Simulation summary

Crystal & System & Theory & Remark & Segregation energy from its most stable site in bulk Mo (negative if bound) (most stable site) [eV] \\
\hline
tungsten at a Σ3 (110) twist grain boundary in body-centered cubic molybdenum & 1.19 solute atoms per nm² & r2SCAN & this method missed its lab check; the solute's site lies off the boundary plane & 0.01 \\